Computed values

Rb2SnCl6 (space group Fm-3m, no. 225), same cell size and shape as Rb2SnBr6
functional: r2SCAN0
computed E_g^dir: 5.156 eV

Ru3Rh (space group Pm-3m, no. 221), (110) biaxial strain, ε = +3%
functional: DFT-PBEsol
ρ_calc: 12.05 g/cm^3
mean NN distance: 2.626 Å
min. Ru–1NN distance: 2.626 Å
distance from Ru to its farthest first-shell neighbor: 2.745 Å
lattice strain perpendicular to the (110) planes: -1.459 %

ScNi2In2 (space group P4/nmm, no. 129)
functional: DFT-PBE
formation enthalpy: -0.12 eV/atom

TiWAl2 (space group Cmmm)
functional: DFT-PBEsol
formation enthalpy: -0.21 eV/atom

Co3Pd (space group P-6m2, no. 187)
functional: PET-OMat-S (machine-learned potential)
bulk modulus K: 179 GPa

LaPd2Si2 (space group I4/mmm, no. 139)
functional: DFT-PBE
remark: without LO-TO splitting
highest Γ-point phonon frequency: 357 cm⁻¹

Cd3AsP (space group Cmme, no. 67)
functional: PET-MAD-S 1.6 (machine-learned potential)
volume: 24.7 Å³ per atom

Hg5S4Se (space group I-4m2, no. 119)
functional: PET-OMat-S (machine-learned potential)
formation enthalpy: -0.14 eV/atom